First-principles data

formula; case; theory; remark; core-level In 3d binding-energy shift (relative to its element's mean in the defect-free film) [eV]
amorphous oxide of In and Ga in the atomic ratio 1:2; "In atom (neighbours O at 2.08, 2.10, 2.14, 2.14 and 2.45 Å; nearest metal Ga at 2.99 Å; 2.11 Å from the defect) at an O vacancy (charge +2; the missing O was bonded to 2 In and 1 Ga; nearest metals In at 2.1 Å, Ga at 2.2 Å, In at 2.5 Å, In at 2.9 Å and In at 3.1 Å)"; HSE06 ΔSCF on r²SCAN geometries; "not checked against measurements; a learned potential made the glass; includes a lasting rearrangement of the glass; without the cell's charged background, about 0.2 eV higher per unit of positive charge"; 0.63